| formula | space group | case | method | remark | result |
|---|---|---|---|---|---|
| gaseous AsO2⁺ | - | singlet, cation of: arsenic dioxide | B2GP-PLYP-D3(BJ)//ωB97X-D3(BJ) | - | singlet-to-triplet electronic energy change 0.73 eV |
| reaction SeH(CH=CH2)(g) + e⁻ → SeH⁻(g) + C2H3(g) | - | - | ωB97M-V//ωB97X-D3(BJ) | not checked against measurements | thermodynamic threshold (T = 0 K) 0.98 eV |
| nitrogen substituting for oxygen in amorphous Ga2O3 | - | O site originally coordinated by three Ga at 1.82, 1.87 and 2.16 Å, Fermi level at the CBM, relative to ½N2 and ½O2 | DFT (r2SCAN) | a learned potential made the glass; not checked against measurements, and a related check on crystals missed; one site in one model | formation energy of the defect in the +1 charge state 6.03 eV; formation energy of the defect in the -1 charge state 3.10 eV |
| clean W(110) surface | - | reaction [C2H5O]* + HfCp2Me2 → Me* + [C2H5O]Hf(C5H5)2Me (HfCp2Me2 = bis(cyclopentadienyl)dimethylhafnium) at a full inhibitor layer of ethanol (bound by EtOH → C2H5O* + ½ H2; 6.7 per nm²), less one molecule per cell,, 10 Pa gas pressure, 1.48 nm² cell | transition-state theory on r2SCAN+rVV10 | not checked against measurements; the reference layer relaxed to a lower form; the separated products may be too high; with estimated vibrations | Arrhenius desorption energy E_des of the gaseous product, T = 250 °C 1.11 eV; log10 of the frequency factor for desorption of the gaseous product in s⁻¹ at 250 °C 21.3; decadic logarithm of the rate constant for release of the gaseous product from the surface in s⁻¹ at 250 °C 10.6 |
| diamond cubic Si | Fd-3m | defect pair of a H interstitial defect and Au on a lattice site, overall spin moment 2 μB when the defect charge is 0, 1 μB when it is -1 | hybrid DFT (HSE06) | the spin is unsure | offset ΔQ of the potential energy curve minima for charge states 0 and -1 3.74 amu^½ Å; maximum atomic displacement between charge states 0 and -1 0.74 Å |
| gas-phase silylation Si(CH3)3(N(CH3)2) + SiH4 → CH3Si(CH3)2SiH3 + HN(CH3)2 | - | - | r2SCAN-D4//ωB97X-D3(BJ) | not checked against measurements | 298 K activation enthalpy for the singlet channel measured from the separated-reactant asymptote 180.6 kJ mol⁻¹ |
| wurtzite GaN with Ca on 8.33% of the cation sites and Ti on 8.33% of the cation sites | - | stress-free, one quasi-random Ga40Ca4Ti4N48 cell, lowest unconstrained path found for polarization reversal in 48 formula units | DFT (r2SCAN) | not checked against measurements | ferroelectric switching barrier 86.9 meV per formula unit |
| gas-phase reaction NbCl5 → NbCl4 + Cl | - | - | RPBE//PBE0-D3(BJ) | not checked against measurements | reaction enthalpy at 298 K 275.9 kJ mol⁻¹ |